Calculated properties

Cl solute at the Σ5(210)[001] STGB in fcc Au, Au substitutional site, 1.9 Å off the boundary plane, 1 solute/0.76 nm² by r2SCAN meta-GGA (remark: this method missed its lab check) -> segregation energy from a substitutional site in bulk Au (negative if bound) -0.54 eV